compound & symmetry & functional & result \\
\hline
trigonal LiPbSb2 & P-3m1 & r2SCAN & net magnetic moment μ 0.00 μB/atom \\
Mg4Te3S & Pmm2 & at 0 K, r²SCAN+rVV10 & largest component of the clamped Pockels tensor 0.96 pm/V; maximum clamped electro-optic figure of merit n³r 10.0 pm/V; max. n³r^S/ε (ε parallel to the field) 1.39 pm/V \\